Sn2Te2SSe (Cm); PBE+D3(BJ); density 6.194 g/cm^3; average nearest-neighbor distance 2.763 Å; lattice parameter a 13.47 Å; length of lattice vector b 3.980 Å; c 6.867 Å; β (conventional cell) 118.4 deg
CdSnAs2 (R-3m), (11-20) surface, 6.0 Å film; rSCAN; mean density of states in a window of roughly ±0.2 eV centred on EF 0.690 states/eV per atom
TiNb3Li4 (R-3m), under -1% of biaxial strain in the (111) plane; LDA; mean density of states in a window of roughly ±0.4 eV centred on EF 0.651 states/eV per atom
LiAgMgC2O6 (P1); PBE; electron effective mass 0.91 m0
ordered Si1.5Ge0.5N2O (P1); r2SCAN; density 3.303 g/cm^3; average nearest-neighbor distance 1.677 Å; lattice parameter a 4.919 Å; length of lattice vector b 5.284 Å; c 5.296 Å; average distance from Ge to its 4 nearest neighbors 1.808 Å
Y2PF3 (Cmmm), point defect V(P)×, 24-atom cell, from the pure elements; r2SCAN; defect formation enthalpy ΔHf 3.81 eV
(11-20) GaBP2 surface (P3m1), 7.0 Å film; PBEsol; electron affinity 4.29 eV
AgInI4 (P2/m); PET-OMAD-S+D3(BJ) (machine-learned potential); G_Hill 10.84 GPa; isotropic Young's modulus in the Voigt–Reuss–Hill (VRH) scheme 28.41 GPa; Poisson's ratio (Hill) 0.311
PtPdSi (F-43m), point defect Al(Si), 1 in 8; PBE; mean density of states in a window of roughly ±0.4 eV centred on EF 0.372 states/eV per atom
B20 CoSi (P213), (001) surface, 6.6 Å film; MACE-MPA-0 (machine-learned potential); surface energy γ 1.98 J/m²
(100) ordered Mg0.25Zn0.75O surface (Imm2), 6.9 Å film; PBEsol; ionization potential (IP) 5.43 eV
TiMoS2Se2 (P-6m2), point defect S(Se)×, 24-atom cell; PBE+D3(BJ) (remark: doubtful); mean density of states in a window of roughly ±0.4 eV centred on EF 0.361 states/eV per atom
GaS (R-3m), isolated sheet, 2 layers; PBEsol+D3(BJ); ionization potential (IP) 5.91 eV; vs expt.: GaS (P63/mmc): ionisation energy 6.5 eV
ordered CdAl1.5Ga0.5Se4 (C2); r2SCAN; average distance from Ga to its 4 nearest neighbors 2.422 Å; average distance from Al to its 4 nearest neighbors 2.399 Å
SiGe2N4 (Imma); PBEsol; εs 14.1
TiVSi4 (F222); PET-MAD-S 1.6 (machine-learned potential) (remark: without LO-TO splitting); highest phonon wavenumber at q = 0 (without LO–TO splitting) 461 cm-1